Calculated properties

formula; space group; method; remark; ΔH_mix relative to In2GaSb3 (C2/m) and In2GaP3 (C2/m) [meV/atom]
GaIn2SbP2; C2/m; r2SCAN+D4+SOC; doubtful: it includes the strain energy of another functional's geometry; 15.94